First-principles data

When TiMnRuAl(110) (space group F4̄3m, cubic) (thickness t = 8.4 Å) is calculated with rev-vdW-DF2, the density of states N(E) averaged over approximately E_F ± 0.2 eV is 0.952 states/eV per atom, the spin polarization around the Fermi energy is -40.09 % and the highest spin magnetic moment among all atomic sites is 3.128 μ_B.

We ran r2SCAN+SOC on VMoAs₄(010) (space group Cm, monoclinic) (thickness t = 4.9 Å) and found that its density of states N(E) averaged over approximately E_F ± 0.2 eV is 0.611 states/eV per atom.

We ran LDA on a two-dimensional crystal of TaNi₂Te₂ (space group Pnma, orthorhombic) (2-layer stack) and found that its density of states N(E) averaged over approximately E_F ± 0.2 eV is 0.525 states/eV per atom.

When Y₄NbN₅(100) (space group I4, tetragonal) (thickness t = 11.2 Å) is calculated with HSE12s+SOC, the density of states N(E) averaged over approximately E_F ± 0.2 eV is 0.227 states/eV per atom.

When SrLaAu₃(001) (space group Cmcm, orthorhombic) (thickness t = 4.6 Å) is calculated with WC, the density of states N(E) averaged over approximately E_F ± 0.2 eV is 0.709 states/eV per atom.

We ran r2SCAN on WPd₃(100) (space group Pmmn, orthorhombic) (thickness t = 9.0 Å) and found that its density of states N(E) averaged over approximately E_F ± 0.2 eV is 0.799 states/eV per atom.

When Ti₅Nb₂(001) (space group C2/c, monoclinic) (thickness t = 5.4 Å) is calculated with r2SCAN (remark: doubtful: the cells may differ in a second way, such as a distortion that only some of them made, so their differences needn't come from the stated change), the density of states N(E) averaged over approximately E_F ± 0.2 eV is 1.300 states/eV per atom.

We ran r2SCAN on TiV₂N(100) (space group P4/nmm, tetragonal) (thickness t = 4.5 Å) and found that its density of states N(E) averaged over approximately E_F ± 0.2 eV is 0.839 states/eV per atom.

We ran HSE06 on VSn (space group P6/mmm, hexagonal) and found that its density of states N(E) averaged over approximately E_F ± 0.2 eV is 0.471 states/eV per atom.

When a two-dimensional crystal of Ni₃GaTe₂ (space group P6₃/mmc, hexagonal) (2-layer stack) is calculated with HSE06+D3(BJ), the density of states N(E) averaged over approximately E_F ± 0.2 eV is 0.409 states/eV per atom.

We ran HSE06 on CaY₂Cu₆ (space group P6/mmm, hexagonal) and found that its density of states N(E) averaged over approximately E_F ± 0.2 eV is 0.434 states/eV per atom.

When Nb₄AlB(101) (space group P4/mcc, tetragonal) (thickness t = 7.7 Å) is calculated with r2SCAN, the density of states N(E) averaged over approximately E_F ± 0.2 eV is 0.706 states/eV per atom.

We ran HSE06 on CaMg₅Pt₆(010) (space group Cmmm, orthorhombic) (thickness t = 6.4 Å) (remark: doubtful) and found that its density of states N(E) averaged over approximately E_F ± 0.2 eV is 0.359 states/eV per atom.

When NbNi2 (space group I4/mmm) is calculated with MS1, the density of states N(E) averaged over approximately E_F ± 0.2 eV is 0.491 states/eV per atom and the average band velocity magnitude at E_F is 3.887 10⁵ m/s.

We ran AM05 on a thin film exposing the (101) face of Fe₄CoSi (approximately 11 Å thick, indexed in the ordered unit cell, with Mn on the outermost Fe sites) and found that its density of states N(E) averaged over approximately E_F ± 0.2 eV is 0.840 states/eV per atom, its spin polarization around the Fermi energy is -6.15 % and its highest spin magnetic moment among all atomic sites is 3.894 μ_B.

When HfAgZn(100) (space group P4/nmm, tetragonal) (thickness t = 7.8 Å) is calculated with r2SCAN, the density of states N(E) averaged over approximately E_F ± 0.2 eV is 0.798 states/eV per atom.

We ran PBEsol+SOC on Rh₂CoSb(100) (space group I4/mmm, tetragonal) (thickness t = 3.9 Å) and found that its density of states N(E) averaged over approximately E_F ± 0.2 eV is 1.539 states/eV per atom, its highest spin magnetic moment among all atomic sites is 1.823 μ_B and its maximum absolute site-resolved orbital moment m_orb is 0.101 μ_B.

When the (11-20) surface of SrPtAs (space group P-6m2) (8.5 Å film) is calculated with PBEsol, the density of states N(E) averaged over approximately E_F ± 0.2 eV is 0.737 states/eV per atom.

When a two-dimensional crystal of MnNiS₄ (space group C2/m, monoclinic) (2-layer stack) is calculated with r2SCAN+rVV10, the density of states N(E) averaged over approximately E_F ± 0.2 eV is 0.143 states/eV per atom and the highest spin magnetic moment among all atomic sites is 3.021 μ_B.

We ran r2SCAN on a thin film exposing the (001) face of Ag₄Cu (film thickness ~9 Å, {111}-oriented with respect to the parent cubic axes, Au in place of the outermost Ag) and found that its density of states N(E) averaged over approximately E_F ± 0.2 eV is 0.277 states/eV per atom.

When La5PSe4 (space group I4/mmm) is calculated with r2SCAN, the density of states N(E) averaged over approximately E_F ± 0.2 eV is 0.491 states/eV per atom.

We ran r2SCAN on the (100) surface of WFePt2 (space group I4/mmm) (7.5 Å film) and found that its density of states N(E) averaged over approximately E_F ± 0.2 eV is 0.609 states/eV per atom, its spin polarization around the Fermi energy is -24.95 % and its highest spin magnetic moment among all atomic sites is 3.010 μ_B.

When Fe₂Zr₂CSi₂(100) (space group C2/m, monoclinic) (thickness t = 11.9 Å) is calculated with r2SCAN (remark: doubtful), the density of states N(E) averaged over approximately E_F ± 0.2 eV is 0.484 states/eV per atom, the spin polarization around the Fermi energy is 2.99 % and the highest spin magnetic moment among all atomic sites is 2.390 μ_B.

We ran mBEEF on a sheet of AgBrCl (space group Cm) (2 layers) and found that its density of states N(E) averaged over approximately E_F ± 0.2 eV is 0.738 states/eV per atom.

We ran r2SCAN on L12-ordered Fe₃Pt(311) (thickness t = 4.4 Å) and found that its density of states N(E) averaged over approximately E_F ± 0.2 eV is 0.731 states/eV per atom, its spin polarization around the Fermi energy is -63.52 % and its highest spin magnetic moment among all atomic sites is 3.287 μ_B.

When WCr₂(001) (space group I4/mmm, tetragonal) (thickness t = 4.4 Å) is calculated with r2SCAN, the density of states N(E) averaged over approximately E_F ± 0.2 eV is 0.970 states/eV per atom, the spin polarization around the Fermi energy is -41.76 % and the highest spin magnetic moment among all atomic sites is 3.317 μ_B.

We ran r2SCAN+SOC on the (100) surface of Ti5MoCu2 (space group I4/mmm) (11.1 Å film) and found that its density of states N(E) averaged over approximately E_F ± 0.2 eV is 1.400 states/eV per atom.

When VW₄Si₃(101) (space group I4/mcm, tetragonal) (thickness t = 6.4 Å) is calculated with HISS, the density of states N(E) averaged over approximately E_F ± 0.2 eV is 0.495 states/eV per atom.

When HfZrCu₃(001) (space group Cmcm, orthorhombic) (thickness t = 8.4 Å) is calculated with r2SCAN+SOC, the density of states N(E) averaged over approximately E_F ± 0.2 eV is 0.869 states/eV per atom.

We ran vdW-DF3-opt2 on MgScIrNi(110) (space group F4̄3m, cubic) (thickness t = 4.4 Å) and found that its density of states N(E) averaged over approximately E_F ± 0.2 eV is 0.449 states/eV per atom.

When Sr₃Au₂Ga₄(110) (space group C2/m, monoclinic) (thickness t = 8.3 Å) is calculated with SCAN+rVV10, the density of states N(E) averaged over approximately E_F ± 0.2 eV is 0.607 states/eV per atom.

We ran WC on LiCaSn (space group P-6m2) and found that its density of states N(E) averaged over approximately E_F ± 0.2 eV is 0.382 states/eV per atom.